Calculations on rock-salt ThN(0 0 1) (thickness t = 7.7 Å) with hybrid DFT (HSE06) (remark: doubtful: it includes the strain energy of another functional's geometry) yield a γ_surf of 1.28 J m⁻².
With DFT-PBEsol, we obtain for CuFeSb(1 0 0) (P4/nmm, no. 129) (thickness t = 7.7 Å) a density of states N(E) averaged over approximately E_F ± 0.2 eV of 0.661 states/eV per atom, a spin polarization near E_F of -21.84 % and a largest atomic spin magnetic moment of 2.466 Bohr magnetons.
With DFT (r2SCAN), we obtain for the (100) surface of CsNaHgTe2 (I-4m2) (7.1 Å film) a conduction band minimum below the vacuum level of 3.44 eV.
Calculations on Ti₂SnN(112̄0) (P6₃/mmc, no. 194) (thickness t = 6.3 Å) with r2SCAN+SOC yield a density of states N(E) averaged over approximately E_F ± 0.2 eV of 0.469 states/eV per atom.
Calculations on the (110) surface of MnP-type WP (Pnma) (7.0 Å film) with DFT-PBEsol yield a γ_surf of 2.56 J m⁻².
With DFT-PBEsol, we obtain for L12 Fe₃Ge(1 1 1) (thickness t = 6.2 Å) a largest atomic spin magnetic moment of 2.223 Bohr magnetons.
With BLYP, we obtain for the (10-10) surface of La2RuIr3 (P63/mmc) (14.1 Å film) (remark: doubtful: it includes the strain energy of another functional's geometry) a γ_surf of 1.25 J m⁻².
Calculations on a Ge_{Si} center (site 3 of 3) in PtPdSi (Pm, no. 6) (1/12 substitution) with DFT (r2SCAN) yield a substitution energy of 0.84 eV.
Calculations on NiBi₃(0 1 0) (Pnma, no. 62) (thickness t = 4.1 Å) with DFT-PBEsol yield a density of states N(E) averaged over approximately E_F ± 0.2 eV of 0.409 states/eV per atom.
With DFT-PBEsol, we obtain for CaGa₂P₂O₇ (R32, no. 155) an effective mass of electrons of 1.05 mₑ.
With MACE-MPA-0+D3(BJ) (machine-learned potential), we obtain for PbInGaO4 (Imma) a Debye characteristic temperature from elastic data of 273.4 K.
Calculations on Sc₅Sb₄S(1 1 0) (I4/mmm, no. 139) (thickness t = 5.7 Å) with DFT-PBEsol yield a density of states N(E) averaged over approximately E_F ± 0.2 eV of 0.401 states/eV per atom.